According to r²SCAN, Y2PdCu3 (Pmm2) has an Im ε$_{inter}$ at ħω = 0.5 eV of 75, an Im ε$_{inter}$ at ħω = 0.75 eV of 51, an Im ε$_{inter}$ at ħω = 1 eV of 42, an Im ε$_{inter}$ at ħω = 1.25 eV of 28, an Im ε$_{inter}$ at ħω = 1.5 eV of 18 and an Im ε$_{inter}$ at ħω = 2 eV of 8.3.